{"compound": "aqueous cleavage of the Si-O bond of Si(OH)3-OSO2OH (a cluster model of SiO2 in sulfuric acid) by H3PO4 with H3O⁺", "system": "microsolvated by 3 additional H2O, c(preassociated etchant) = 1 mol/L, associative path", "method": "r²SCAN-D4/SMD//B3LYP-D4", "remark": "this method missed its lab check", "Gibbs energy barrier at 25 °C (largest rise from the reactants or any minimum reached first) [kJ/mol]": 44.4, "log10 of the Eyring rate per bond in s⁻¹ (25 °C, 1 mol/L of preassociated etchant)": 5.0}
{"compound": "Pb adatom on Al(100)", "method": "PBEsol", "remark": "the same calculation in r2SCAN+rVV10 missed its lab check on barriers", "hopping diffusion barrier in the easiest direction [eV]": 0.507}
{"compound": "bare Mo(110) surface", "system": "band of the umbrella of CH3 bonded to C (the higher in wavenumber of 2 such; 2 modes per cell) at the reacting site after the step Ru(dmbd)(CO)3 → Ru(dmbd)(CO)2* + CO* (dmbd = 2,3-dimethylbutadiene), 1.1 nm² surface cell", "method": "rev-vdW-DF2", "remark": "not checked against measurements; the product may have lower forms", "infrared intensity (per cell, field normal to the surface) [km/mol]": 1.2}
{"compound": "fluorine-terminated silicon (110) with one Si-F bond per top-layer atom", "system": "etch step (*Si)(*SiF)2SiF + HCl(g) → (*Si)(*SiF)SiClF + *SiHF (HCl breaking the Si-Si chain bond), cell area 1.25 nm²", "method": "r²SCAN+rVV10", "remark": "its k-points omit Γ, so the gap may be too wide", "highest occupied level of the slab (before the step, relative to vacuum) [eV]": -7.01, "lowest unoccupied level of the slab (before the step, relative to vacuum) [eV]": -5.02}
{"compound": "hafnon (HfSiO₄)", "system": "Cu(Hf) center, charge -1, spin 1, about C2v symmetry, nucleus: Cu with 6 O at 1.99 to 2.18 Å, part of the defect and with the most spin", "method": "DD-PBE0 on HSE06 geometries", "remark": "transition-metal guests' couplings missed their lab check; much of the isotropic part may be the PAW potential's error; the orbital term is left out, and may be large", "isotropic ⁶³Cu hyperfine coupling a [MHz]": -265}
{"compound": "missing silicon atom with 4 added H near the interface of amorphous SiO₂ on amorphous InGaZnO₄", "system": "1.8 Å from interface 1 on the amorphous SiO₂ side", "method": "HSE06", "remark": "one site in one model; includes a wider rearrangement of the stack; an unsure charge correction; not checked against measurements", "binding energy (positive if bound) relative to 4 separate atoms of interstitial H 4.1 Å into the amorphous SiO2 (Fermi level at the CBM of amorphous InGaZnO4) [eV]": 7.69}
{"compound": "B adatom on Nb(110)", "method": "RPBE", "remark": "the same calculation in r2SCAN+rVV10 missed its lab check on barriers; the adatom is metastable, as it's lower once it enters or rearranges the surface; it may sink or react before it hops", "hopping diffusion barrier in the easiest direction [eV]": 1.170}
{"compound": "low-density a-InGaZnO₄ (ρ = 5.24 g/cm³)", "system": "Zn atom (bonded to 3 O; to 4 O without the defect; 2.53 Å from the defect) at an O vacancy with one H 3.7 Å away (charge -1; as H on metal; the missing O was bonded to 1 In and 2 Zn; the metals nearest to the vacant site are In at 1.7 Å, Zn at 1.8 Å, Zn at 1.9 Å, Zn at 2.5 Å and Zn at 3.2 Å)", "method": "HSE06 on r²SCAN geometries", "remark": "such values missed their lab check; a learned potential made the glass; metals trap two of the electrons, and in HSE06 such forms are almost never as stable as charge +1", "quadrupole coupling C_Q of ⁶⁷Zn [MHz]": 51.0}
{"compound": "the aqueous cleavage of the Ge-O bond of Ge(OH)2F-OSiH3 (a cluster model of SiGe's oxide) by OH⁻", "system": "3 further explicit waters, etchant at 1 mol/L, associative path", "method": "ωB97M-V/C-PCM//B3LYP-D4", "remark": "this method missed its lab check; in ωB97M-V/SMD it lies below a neighboring minimum, so is no barrier from that side", "Gibbs energy of the third transition state relative to the separated reactants (2 H transfers, 25 °C) [kJ/mol]": -12.4}
{"compound": "the gas-phase protolysis Al(C2H5)3 + HBr → Al(C2H5)2Br + C2H6", "method": "transition-state theory with Eckart tunneling on ωB97M-V//ωB97X-D3(BJ)", "remark": "this method missed its lab check on rates; overstated, as the saddle lies below the reactants", "log10 of the reaction probability per collision (100 °C, high-pressure limit)": -3.3, "log10 of the reaction probability per collision (200 °C, high-pressure limit)": -3.4, "log10 of the reaction probability per collision (300 °C, high-pressure limit)": -3.5, "log10 of the reaction probability per collision (400 °C, high-pressure limit)": -3.6}
{"compound": "dissociation of adsorbed CH₃CH into adsorbed CH₃C and H on Ir(100)", "method": "harmonic transition-state theory on optB88-vdW//rev-vdW-DF2", "remark": "the same calculation in rev-vdW-DF2 missed its lab check on barriers", "log10 of the forward rate constant in s⁻¹ (200 °C)": 11.5, "log10 of the forward rate constant in s⁻¹ (300 °C)": 11.7, "log10 of the forward rate constant in s⁻¹ (400 °C)": 12.0, "log10 of the backward rate constant in s⁻¹ (300 °C, per site at unit coverages)": 4.1}
{"compound": "(001) silicon with ZrO₂ over an interlayer of SiO₂", "system": "Si atom (bonded to 1 H at 1.72 Å and 4 Si at 2.33 to 2.53 Å; bonded to the added H; 7.4 Å into the Si from the Si/SiO2 interface at the channel's upper face) at interstitial H (charge -1; 7.4 Å into the Si from the Si/SiO2 interface at the channel's lower face) in a stack", "method": "PBEsol ΔSCF on HSE06 geometries", "remark": "atoms' shifts narrowly missed their lab check; one small model of the interface; the frozen core made Si's shifts 12% too large in test molecules", "core-level Si 2p binding-energy shift (relative to the mean line inside the Si without the defect) [eV]": -0.37, "initial-state part of the Si 2p shift (relative to the mean line inside the Si without the defect) [eV]": -0.39, "final-state (screening) part of the Si 2p shift (relative to the mean line inside the Si without the defect) [eV]": 0.02}
{"compound": "bare θ-TaN(0001), Ta termination", "system": "ordered monolayer of the amine C6H7N (R-NH2 → RNH2*, R = phenyl), 3.84 molecules/nm², 2 per cell", "method": "r²SCAN+rVV10 on rev-vdW-DF2 geometries", "remark": "not checked against measurements", "work function of the uncoated surface [eV]": 5.24}
{"compound": "surface-hydroxylated α-Al₂O₃(0001) with bridge-bonded OH at an areal density of 15.3 nm⁻²", "system": "band of the O-H stretch of hydrogen-bonded OH bonded to two Al (one mode per cell) at the reacting site after the step O-H* + HfCl4 → O-HfCl3* + HCl, 1.4 nm² surface cell", "method": "PBEsol", "remark": "such values missed their lab check in r2SCAN+rVV10; the product may have lower forms", "harmonic wavenumber [cm-1]": 3522}
{"compound": "Al₂Pt", "space_group": "Fm3̄m", "system": "Bᵢ migration, in its stable configuration B displaces Pt and occupies its site, at the highest-energy transition state for 3D diffusion, B coordinated by 2 Al and 2 Pt", "method": "r²SCAN", "Bader charge of B [e]": -0.81, "Bader volume of B [Å³]": 12.8}
{"compound": "amorphous indium zinc oxide with an atomic In:Zn ratio of 2:1", "system": "In atom (bonded to 6 O at 2.13 to 2.38 Å), melt-quench model no. 5, without defects", "method": "LAK on r²SCAN geometries", "remark": "such values missed their lab check, which had only other elements; a learned potential made the glass", "quadrupole coupling C_Q of ¹¹⁵In [MHz]": 121}
{"compound": "c-In₂O₃", "system": "Mg(In)-N(O) complex, charge +1, spin 1/2, on the In site with 6 O at a mean 2.19 Å, about C1 symmetry, nucleus: O with 1 Mg at 2.03 Å and 3 In at 2.13 to 2.23 Å, 3.16 Å from the atom with the most spin", "method": "HSE06", "isotropic ¹⁷O hyperfine coupling a [MHz]": -6.33, "axial ¹⁷O hyperfine coupling b (A∥ = a + 2b) [MHz]": -3.38, "quadrupole coupling eQVzz/h of ¹⁷O [MHz]": 3.43, "field-gradient asymmetry η": 0.83, "net spin on the atom (in its Voronoi cell) [electrons]": 0.020, "net s spin on the atom (in its PAW sphere) [electrons]": 0.001}
{"compound": "AlRu", "space_group": "Pm3̄m", "system": "under [210] uniaxial tensile stress", "method": "RPBE", "remark": "the same calculation in r2SCAN missed its lab check; in r2SCAN an instability sets in before the peak", "ideal tensile strength (first peak of the true stress) [GPa]": 25.8}
{"compound": "Si0.5Ge0.5(100)-(2×1), with one H on each dimer atom", "system": "etch step (*Ge)2(*SiH)Ge• + SF6(g) → (*Ge)2(*SiH)GeF + SF5(g) (the dangling bond taking F from SF6), 1.22 nm² cell", "method": "RPBE//r²SCAN+rVV10", "remark": "r2SCAN+rVV10 missed its lab check on barriers; one random arrangement of the alloy; semilocal DFT tends to lower or remove radicals' barriers", "activation barrier (from the adsorbed state) [eV]": 0.03, "transition-state energy (relative to the separated reactants) [eV]": 0.19, "reverse barrier (from the adsorbed products) [eV]": 0.91, "overall barrier (largest rise from any state to a later one, desorption included) [eV]": 0.19}
{"compound": "cubic zinc-blende Al₀.₇₅Sc₀.₂₅N with 4.17% of the cations substituted by Zn and 4.17% by Zr", "system": "0 GPa, Al₃₂Sc₁₂Zr₂Zn₂N₄₈ quasirandom supercell, single configuration", "method": "HSE06 on r²SCAN+rVV10 geometries", "remark": "not checked against measurements", "energy relative to the wurtzite phase [meV per formula unit]": 113.1}
{"compound": "monoclinic ZrO₂", "space_group": "P2₁/c", "system": "Rh(Zr) center, charge +2, spin 3/2, about C1 symmetry, nucleus: O with 3 Zr at 2.06 to 2.14 Å, 5.25 Å from the atom with the most spin", "method": "HSE06", "remark": "a lower, rearranged state exists; the sign means little, as η is near 1", "quadrupole coupling eQVzz/h of ¹⁷O [MHz]": -0.47, "field-gradient asymmetry η": 0.94}
{"compound": "TiN", "space_group": "Fm3̄m", "system": "(100) cleavage with Hf replacing Ti atoms at the fracture plane, 2.79 Hf/nm² (1 per 4 in-plane primitive cells), charge-neutral cell, cleaved between planes 2.12 Å apart, Ti and N in the outermost layer of both faces", "method": "RPBE on rescaled r²SCAN geometries", "remark": "not checked against measurements", "change in the rigid work of separation per Hf atom (from the pure crystal's) [eV]": -0.40, "peak traction (in rigid separation, estimated at r2SCAN's peak opening) [GPa]": 25.1, "relative change in the peak traction (from the pure crystal's, estimated at r2SCAN's peak opening) [%]": -6.6}
{"compound": "ZnO(0001) (wurtzite, hydroxylated, 5.6 bridging OH/nm²)", "system": "surface O atom (bonded to H and Zn, and to Sn of the adsorbate; donating an H bond to O; 0.6 Å above the adsorbate-free surface's top heavy atom) beside the adsorbed product of the step O-H* + Sn(iPr)(NMe2)3 → O-Sn(iPr)(NMe2)2* + HNMe2, coverage 0.92 × 10¹⁴ cm⁻²", "method": "r²SCAN+rVV10", "remark": "the slab has an unscreened polarization field; the product may have lower forms", "bond length O-H [Å]": 0.98, "bond length O-Zn [Å]": 2.04, "bond length O-Sn (to the adsorbate) [Å]": 2.10, "hydrogen-bond length from H to its acceptor (donated to O) [Å]": 1.97}
{"compound": "a free-standing (001) film of 8 cation layers cut from polar orthorhombic (Pca21) HfO2", "system": "polar axis c, 1×2 cell, with 1 × (O²⁻ added on the positive face and O²⁻ taken off on the negative face) per 52 Å² cell", "method": "r²SCAN+rVV10", "remark": "not checked against measurements; the k-mesh can miss a band edge", "electron affinity (from the bulk band edge, polarization's negative face) [eV]": 3.00}
{"compound": "amorphous gallium zinc oxide with an atomic Ga:Zn ratio of 1:5", "system": "O atom (bonded to 1 Ga and 2 Zn; 2.93 Å from the defect) at interstitial H (charge -1; as a hydroxyl; nearest metals Zn at 2.4 Å, Zn at 2.5 Å, Zn at 2.5 Å, Zn at 2.8 Å and Zn at 3.1 Å)", "method": "r²SCAN", "remark": "such values missed their lab check; a learned potential made the glass; it may ionize in a larger cell; metals trap two of the electrons, and in HSE06 such forms are almost never as stable as charge +1; the sign means little, as η is near 1", "quadrupole coupling C_Q of ¹⁷O [MHz]": 3.86, "field-gradient asymmetry η": 0.97}
{"compound": "reaction Ni(tmeda)Cl2* → NiCl2* + tmeda* on Ni/Si-terminated NiSi(111) precovered with 2.6 Si per nm²", "system": "1.54 nm² cell, tmeda: tetramethylethylenediamine", "method": "RPBE//rev-vdW-DF2", "remark": "an adsorbed state may be short-lived; the saddle has no imaginary mode on a rigid slab; the surface itself rearranges; DFT didn't follow the whole path; may be bound too weakly, as this method favours another spin; further bonds break past the saddle", "activation barrier from the adsorbed reactant [eV]": 0.65}
{"compound": "interstitial H near the interface of Al2O3 on In0.5Ga0.5As(110)", "system": "0.3 Å into the amorphous Al2O3 from interface 2, the lower (110) face of In0.5Ga0.5As against Al2O3, bonded to 1 As at charge +1, bonded to 1 As at charge -1", "method": "HSE06", "remark": "one site in one model; one charge is only metastable; includes a wider rearrangement of the stack; this method missed its lab check", "vertical level above valence band of In0.5Ga0.5As (charge 0 to -1) [eV]": 1.37, "relaxation energy after the vertical transition (charge 0 to -1) [eV]": 0.42, "vertical level above valence band of In0.5Ga0.5As (charge -1 to 0) [eV]": 0.40, "relaxation energy after the vertical transition (charge -1 to 0) [eV]": 0.55, "mass-weighted displacement ΔQ between the charge states (0/-1) [amu^½ Å]": 11.3}
{"compound": "CH₃CH₂I adsorbed on Ru(0001) with a precoverage of 2.9 CH₂CHCH₂ nm⁻²", "system": "supercell area of 1.02 nm²", "method": "rev-vdW-DF2", "net Bader charge on the adsorbate [e]": -0.03, "work function change on adsorption [eV]": -0.32, "highest harmonic wavenumber of the adsorbate [cm-1]": 3068}
{"compound": "a-InGaZnO (In:Ga:Zn = 3:2:1)", "system": "O atom (bonded to 2 In and 1 Ga; to 3 In and 1 Ga without the defect; 3.27 Å from the defect) at an O vacancy (charge 0; the missing O was bonded to 4 In; nearest metals In at 1.7 Å, In at 2.1 Å, In at 2.1 Å, In at 2.3 Å and Ga at 3.3 Å)", "method": "r²SCAN", "remark": "such values missed their lab check; a learned potential made the glass; the sign means little, as η is near 1", "quadrupole coupling C_Q of ¹⁷O [MHz]": -2.21, "field-gradient asymmetry η": 0.95}
{"compound": "short-circuited TiN(111)/Hf₀.₅Zr₀.₅O₂(001)/TiN(111) capacitor with a polar Pca2_1 film and Ti-terminated electrodes", "system": "8 cation planes thick, ordered alloy, rock-salt TiN strained to fit the film, abrupt single-domain model, polarization counted from cubic fluorite, with W in place of the metal of the electrode's first plane at its top interface, at the bottom electrode", "method": "LDA on r²SCAN+rVV10 geometries", "remark": "the same calculation in r2SCAN+rVV10 missed its lab check; includes any change in the interface's bonding", "change in the electron barrier on polarization switching (pointing away from the electrode minus toward it) [eV]": 0.47}
{"compound": "amorphous In-Ga oxide (In:Ga = 1:2)", "system": "O atom (neighbours Ga at 1.85 Å (which has 4 O), Ga at 1.98 Å (4 O), In at 2.13 Å (6 O); 3.9 Å from the defect) at an O vacancy holding one H (charge 0; as H on metal; the missing O was bonded to 4 Ga; nearest metals Ga at 1.7 Å, Ga at 2.0 Å, Ga at 2.1 Å, Ga at 2.1 Å and Ga at 3.3 Å)", "method": "HSE06 on r²SCAN geometries", "remark": "not checked against measurements; a learned potential made the glass; this form is never the stable one in HSE06", "isotropic ¹⁷O hyperfine coupling [MHz]": -67.7, "principal ¹⁷O hyperfine value (smallest in size) [MHz]": -55.9, "principal ¹⁷O hyperfine value (middle in size) [MHz]": -56.1, "principal ¹⁷O hyperfine value (largest in size) [MHz]": -91.1}
{"compound": "Sb2Te3", "system": "recoiling Te atom, tetradymite structure, bonded to 6 Sb, 140-atom cell at 0 K, at r2SCAN+rVV10's lattice, kicked along [0.61 -1 0.39 -0.08], 37° from pointing at a bonded neighbour, on a line that passes 1.6 Å from the Te atom 4.0 Å ahead, one trajectory after a recoil of 20.6 eV", "method": "r²SCAN molecular dynamics", "kinetic energy of the struck atom (at 7.03 fs) [eV]": 20.27, "kinetic energy of the struck atom (at 11.11 fs) [eV]": 19.76, "kinetic energy of the struck atom (at 17.35 fs) [eV]": 18.39, "kinetic energy of the struck atom (at 23.87 fs) [eV]": 16.20, "kinetic energy of the struck atom (at 35.93 fs) [eV]": 12.06, "kinetic energy of the struck atom (at 52.87 fs) [eV]": 8.45}